1. platinum manganese germanide (Pt₂MnGe) in Cmcm, No. 63: r²SCAN quadrupole coupling size (Ge) 38.4 MHz, highest NQR line (Ge) 6.29 MHz
2. intermetallic PrZn₂Al₂ in I4/mmm, No. 139: r²SCAN quadrupole coupling size (Al) 5.97 MHz, highest NQR line (Al) 1.79 MHz
3. LiBaScCl6 in P-31c: r2SCAN+rVV10 quadrupole coupling size (Ba) 15.6 MHz, highest NQR line (Ba) 7.80 MHz, field gradient Vzz (Sc) -0.22 ×10²¹ V/m², field gradient's asymmetry (Sc) 0.00, quadrupole coupling size (Sc) 1.16 MHz, highest NQR line (Sc) 0.248 MHz
4. Cu₂SF in R3̄m, No. 166: r²SCAN quadrupole coupling size (S) 17.7 MHz, highest NQR line (S) 8.86 MHz, field gradient Vzz (F) 14.4 ×10²¹ V/m², field gradient's asymmetry (F) 0.00